DFT results

| Compound | System | Theory | Remark | Result |
|---|---|---|---|---|
| InGaZnO4 in a low-density amorphous state at 4.75 g/cm³ | Ga atom (bonded to 4 O; 3.47 Å from the defect) at an O vacancy (charge 0; the missing O was bonded to 1 In, 1 Ga and 1 Zn; nearest metals Ga at 1.5 Å, In at 1.9 Å, Zn at 2.2 Å, Ga at 3.3 Å and Ga at 3.4 Å) | DFT-r2SCAN | such values missed their lab check; a learned potential made the glass; the sign means little, as η is near 1 | gallium-71 quadrupolar coupling C_Q 16.9 MHz; EFG tensor asymmetry 0.92 |
| NCH2CH2N* → NCH2CHN* + H* on Al/Ni-terminated NiAl(110) | - | optB88-vdW//rev-vdW-DF2 | the same calculation in rev-vdW-DF2 missed its lab check | Ea from the adsorbed reactant 0.98 eV |
| gaseous TaClBr4 | name: tetrabromochlorotantalum | ωB97X-D3(BJ) | - | Hirshfeld atomic charge of Ta 0.50 e; Hirshfeld atomic charge of Cl -0.15 e; lowest net atomic charge on Br from Hirshfeld population analysis -0.14 e; most positive bromine Hirshfeld atomic charge -0.07 e |
| pair of neutral Mn and Kr atoms in vacuum | state: lowest found, ratio: interaction energy / unscreened nuclear repulsion energy | scalar-relativistic r2SCAN | not checked against measurements | screening function at an interatomic distance of 3.25 Å 3.21e-05; screening function at an interatomic distance of 3.5 Å 1.8e-05; screening function at an interatomic distance of 3.75 Å 8.56e-06 |